With RPBE, we obtain for a (311) thin film of elemental rhodium (approx. thickness 11 Å, Pt instead of the outermost Rh) a work function φ of 5.0 eV.